formula; space group; case; theory; remark; result
α-cristobalite SiO₂(101) with a single-silanol density of 4.9 nm⁻²; -; "band of the bend of OH bonded to Si (mixed with the Si-O stretch of OH bonded to Si; the 4th highest in wavenumber of 4 such; one mode per cell) at the reacting site after the step O-Ru(C5H5)* + HCOOH → O-Ru(O2CH)* + CpH (earlier: RuCp2 binds at O-H and loses Cp as CpH), 1.6 nm² cell"; rev-vdW-DF2; "not checked against measurements; the product may have lower forms"; infrared intensity (per cell, field normal to the surface) 36 km/mol
a-InGaZnO (In:Ga:Zn = 3:2:1); -; O atom (bonded to 2 In and 1 Ga at 1.82 to 2.14 Å), defect-free, quenched sample 3; HSE06 on r²SCAN geometries; "such values missed their lab check; a learned potential made the glass"; quadrupole coupling C_Q of ¹⁷O -4.26 MHz
AlSc; #221; Cu dopant on a Sc site, rich limits set by the pure elements or spontaneous vacancies, ignoring other compounds; PBEsol on r²SCAN geometries; "not checked against measurements; may not be converged with the cell's size"; "solution energy (Sc-rich, Cu from bulk Cu) 0.84 eV; solution energy (Al-rich, Cu from bulk Cu) -0.09 eV"
gas-phase ion-pair formation e⁻ + AsH(OiPr)2 → As(OiPr)2⁺ + H⁻ + e⁻; -; -; CCSD(T)//ωB97X-D3(BJ); not checked against measurements; thermochemical threshold energy at 0 K 8.78 eV
bilayer of GaSe-type Ga2SSe (S-Ga-Ga-Se from the bottom) on HfS2 in AbC AbbA stacking; -; sites lettered from the bottom, anions in capitals, strained to a common lattice; optB86b-vdW; "not checked against measurements; sensitive to the choice of valence shells"; interlayer spacing between the facing atomic planes 3.004 Å
Rh(Me-amd)(CO)₂-based thermal ALD of rhodium on rhodium (111) with CH₃CH(CH₃)OH as the second reactant; -; doses: 10 Pa for 2 s then 100 Pa for 10 s, with 5 s purges, Me-amd: N,N'-dimethylacetamidinate; a mean-field microkinetic model on RPBE//rev-vdW-DF2 (worse than guessing on published processes); "this model missed its lab check; the model has no sink for the precursor's carbon, so any that stays limits growth; self-limited growth, with solid C favoured; not yet steady; growth that counts as self-limited may still rise with the dose"; "net Rh growth per cycle (200 °C) 0.25 atoms/nm²; net Rh growth per cycle (300 °C) 1.6 atoms/nm²"
clean Si₀.₅Ge₀.₅(100)-p(2×2) surface with buckled dimers; -; one impact of a neutral 5 eV H atom, incident along the normal, on a line that passes 0.80 Å from Ge at the top and 1.81 Å from Ge 1.5 Å below the top, slab at 0 K, at the moment of the greatest force on the projectile; PBEsol on r²SCAN geometries; "not checked against measurements; one trajectory, not a mean"; potential energy (relative to the slab at rest and the projectile far away) 2.38 eV
a bilayer of H-MoSTe (S-Mo-Te from the bottom) in AbA CbC stacking; -; sites lettered from the bottom, anions in capitals; LDA; "not checked against measurements; rough, as the gap is nearly or fully closed"; "valence band maximum relative to the vacuum above -3.680 eV; conduction band minimum relative to the vacuum above -3.547 eV"
elementary step Si₂H₆* → SiH₃SiH₂* + H* on Cl-covered Mo(321) with 7.2 preadsorbed Cl atoms per nm²; -; 1.11 nm² cell; optB88-vdW//rev-vdW-DF2; "the same calculation in rev-vdW-DF2 missed its lab check on clean surfaces' barriers; the layer rearranges into a higher form than its reference, and a lower one may exist"; energy of the transition state relative to the gas-phase reactant -0.53 eV
N occupying the oxygen site in a-InGaZnO₄ cooled from the melt at 270 K/ps; -; Fermi level at the conduction band minimum, against ½N2 and ½O2; HISS; "a learned potential made the glass; not checked against measurements, and a related check on crystals missed"; standard deviation over sites of the formation energy (charge -1) 0.39 eV
normal spinel magnesium aluminium oxide; -; Si interstitial defect; r²SCAN with HSE06 band edges; "a lower state may be missing; the guest may have taken a host atom's site"; highest stable charge 4 e
(001) surface of CuCl₂; -; reaction Cu(NH2)2* → Cu vacancy + Cu(NH2)2(g) at a top Cu atom (originally bonded to 4 Cl), 1.67 nm² cell; RPBE//r²SCAN+rVV10; "not checked against measurements; a lower magnetic state may exist; another spin state is close in energy; its electronic state is in doubt"; desorption energy of the etch product 1.83 eV
elemental silicon-I; -; substitutional Zn impurity complexed with a substitutional Ge impurity, net spin 2 μB at charge 0 and 1 μB at charge -1; HSE06; the spin is unsure; "mass-weighted displacement ΔQ between the charge states (0/-1) 1.34 amu^½ Å; largest displacement of an atom between the charge states (0/-1) 0.08 Å"
near-surface diffusion of atomic S into the Ti(0001) slab; -; 1.9 S atoms/nm², from its most stable site up to 2.15 Å deep to that 2.15 to 4.3 Å deep; rev-vdW-DF2; "not checked against measurements; magnetic, but relaxed without spin"; "overall barrier (without zero-point energy) 1.34 eV; zero-point correction to the barrier -0.01 eV; rate prefactor (300 °C) 5.3e+12 s⁻¹"
4H-carborundum; -; native C interstitial complexed with a P dopant on a C site, on the hexagonal site of C, net spin 1 μB at charge 0 and 0 μB at charge -1; HISS; such values missed their lab check; "relaxation energy (charge 0, from the geometry of charge -1) 0.51 eV; Huang Rhys factor (charge 0, from the geometry of charge -1) 8.9; effective phonon energy (charge 0, along the 0/-1 configuration coordinate) 52 meV; relaxation energy (charge -1, from the geometry of charge 0) 0.45 eV; Huang Rhys factor (charge -1, from the geometry of charge 0) 7.3; effective phonon energy (charge -1, along the 0/-1 configuration coordinate) 55 meV"
Ga/P-substituted TiO₂ with the α-PbO₂ crystal structure (1 Ti-site Ga and 1 Ti-site P per 8 f.u.); -; lowest arrangement found, stress-free, space group C2; HSE06 on r²SCAN+rVV10 geometries; "not checked against measurements; the α-PbO2-type cell's phonons weren't tested"; calculated band gap 3.93 eV